Simulation summary

r²SCAN predicts that an isolated Sc impurity in Ni$_2$Si$_3$ (No. 194) has a heat of solution of Sc on Si's site of -0.73 eV, a heat of solution of Sc on Si's site at saturation of 1.40 eV, a change of volume by one atom of Sc on Si's site of 8.5 Å³ and a binding energy of Sc on Si's site with a vacancy of 0.35 eV.